{"formula": "In4AlAs3Sb2", "sg": "Cm", "xc": "DFT (r2SCAN)", "mean bond length at the As site for 4-fold coordination [Å]": 2.624}
{"formula": "ordered GaSb₀.₅As₀.₅", "sg": "Cm", "xc": "DFT (r2SCAN)", "mean bond length at the As site for 4-fold coordination [Å]": 2.500, "mean bond length at the Sb site for 4-fold coordination [Å]": 2.617}
{"formula": "Ru₄Sr₂Si₂AsP", "sg": "Amm2", "xc": "DFT (r2SCAN)", "mean bond length at the As site for 4-fold coordination [Å]": 2.437}
{"formula": "ordered GaSb₀.₂₅As₀.₇₅", "sg": "Cm", "xc": "DFT (r2SCAN)", "mean bond length at the As site for 4-fold coordination [Å]": 2.480, "mean bond length at the Sb site for 4-fold coordination [Å]": 2.589}